At the SevenNet-0 (machine-learned potential) level, CaCd2ZnO4 [Pm, no. 6] (remark: without LO-TO splitting) shows a top zone-centre optical mode of 476 1/cm.
According to DFT (r2SCAN), an ultrathin sheet of LaNbSe6 (remark: doubtful) has a work function of 5.80 eV.
According to DFT-PBE, HfZrMo4 [F-43m] has a cell length a of 7.590 Å, a density of 9.928 g/cm³, an average nearest-neighbour interatomic distance of 2.838 Å, a shortest Hf–neighbor distance in the first coordination shell of 3.147 Å and a longest Hf–neighbour distance in the first coordination sphere of 3.286 Å.
At the hybrid DFT (HSE06) level, ScAlN2 [R-3m] shows a calculated bandgap energy of 1.92 eV.
According to rev-vdW-DF2, In3AlB2N6 [Cm] has a density of states within about 0.4 eV of the Fermi energy of 0.041 states/eV per atom.
According to rev-vdW-DF2, Si2CSn [R3m, no. 160] (at a pressure of 4 GPa) has an atomic volume of 16.1 Å³ per atom.
According to DFT-PBE, ordered Sc0.5In0.5N [P3m1, no. 156] has an elastic constant C33 of 162.3 GPa and an elastic constant C44 of 47.08 GPa.
At the GFN1-xTB (tight binding) level, GeSi6 [R3m, no. 160] shows an atomic volume of 22.3 Å³ per atom.
According to optB86b-vdW, rhombohedral LaFeO3 [R-3c] (no spin) has a density of states within about 0.2 eV of the Fermi energy of 1.217 states/eV per atom and an energy relative to the ferromagnetically initialized state of 358.6 meV per Fe atom.
According to DFT-PBEsol, LiAg2F6 [P321, no. 150] has a cell length a of 5.358 Å, a lattice parameter c of 4.789 Å, a density of 4.695 g/cm³ and an average nearest-neighbour interatomic distance of 1.975 Å.
According to HSE06@PBE, Pb5Ge3O8 [Cm, no. 8] has a calculated Eg^dir of 1.786 eV.
At the DFT-PBEsol level, BaCu2S2 [I4/mmm, no. 139] (-2% uniaxial strain parallel to [100]) shows a lowest zone-center optical phonon frequency (negative if imaginary) of 77.34 1/cm.
At the DFT (r2SCAN) level, dhcp Ag (remark: doubtful) shows a mean Fermi speed of 13.53 10⁵ m/s.
At the DFT-PBE level, ordered PbS0.4Se0.6 [R-3m, no. 166] (+0.5% uniaxial strain parallel to [11-20]) shows a lattice parameter c of 53.02 Å, a density of 7.685 g/cm³, an average nearest-neighbour interatomic distance of 3.056 Å, a shortest Pb–neighbor distance in the first coordination shell of 3.017 Å, a longest Pb–neighbour distance in the first coordination sphere of 3.102 Å and an avg. transverse strain εT of -0.152 %.
According to DFT (r2SCAN), In2GaP3 [I-4m2] (remark: doubtful: it includes the strain energy of another functional's geometry) has an enthalpy of formation of -0.39 eV/atom.
According to PW91, CaIn [Pm-3m, no. 221] has a density of states within about 0.2 eV of the Fermi energy of 0.491 states/eV per atom and a mean Fermi speed of 8.916 10⁵ m/s.